DFT results

At the r2SCAN+SOC level, V2W2CN3 [Pmm2] shows a density of states within about 0.2 eV of the Fermi level of 0.287 states/eV per atom.
According to r²SCAN, Zr2SSeTe2 [Imm2] has a density of states within about 0.2 eV of the Fermi level of 0.158 states/eV per atom.
According to GGA-PBEsol, TaCr2N [Cmmm] has a density of states within about 0.2 eV of the Fermi level of 0.713 states/eV per atom and a mean Fermi velocity of 3.125 10⁵ m/s.
At the HSE level, BaAgBr6 [R-3m] shows a density of states within about 0.2 eV of the Fermi level of 0.241 states/eV per atom.